Simulation summary

DFT-r2SCAN gives tetragonal GaNi6Hf in P4/mmm an electronic density of states at the Fermi level N(EF) of 0.55 per eV per atom. DFT-r2SCAN gives tetragonal RuMn3Hf4 in P4/mmm an electronic density of states at the Fermi level N(EF) of 0.61 per eV per atom. DFT-r2SCAN gives tetragonal Ga4Nb2Ca in I4/mmm an electronic density of states at the Fermi level N(EF) of 0.62 per eV per atom. DFT-r2SCAN predicts that tetragonal AmCuOTe in P4/nmm has an electronic density of states at the Fermi level N(EF) of 0.53 per eV per atom. r²SCAN+rVV10 gives rhombohedral Pt2Ba4Br in R-3m an electronic density of states at the Fermi level N(EF) of 0.44 per eV per atom. DFT-r2SCAN predicts that NbW8 in I4/mmm has an electronic density of states at the Fermi level N(EF) of 0.35 per eV per atom. DFT-r2SCAN gives cubic ZnCu4Mg in F-43m an electronic density of states at the Fermi level N(EF) of 0.37 per eV per atom. DFT-r2SCAN gives monoclinic CuMgSr in C2/m an electronic density of states at the Fermi level N(EF) of 0.66 per eV per atom.